Compound & Symmetry & Case & Theory & Remark & WF [eV] \\
\hline
Ni1 Pt1 Te2 & P$\bar{3}$m1 & (10$\bar{1}$0) surface, 10.8 Å film & optB88-vdW & - & 4.75 \\
Al1 Co2 Fe1 & Fm$\bar{3}$m & (110) surface, 4.0 Å film & GGA-PBEsol & - & 4.78 \\
Be1 Co1 Fe1 Si1 & F$\bar{4}$3m & (110) surface, 5.6 Å film & GGA-PBE & doubtful & 4.57 \\
HfNi2Si2 & I4/mmm & (100) surface, 3.7 Å film & GGA-PBE & - & 4.24 \\
Ni2GeSi & P21/m & (010) surface, 3.4 Å film & GGA-PBEsol & - & 4.62 \\
Hf1 Se4 Ta1 & C2/m & nanosheet, 2 layers & optB88-vdW & - & 5.07 \\
ordered Zr$_{0.5}$Ti$_{0.5}$Ge & Amm2 & (010) surface, 3.9 Å film & GGA-PBEsol & - & 4.03 \\
Cd1 Pb1 Te2 & - & neutral vacancy on the Pb sublattice (V$_{\mathrm{Pb}}$) in a sheet, 36-atom cell & PBE+D3(BJ) & doubtful & 3.48 \\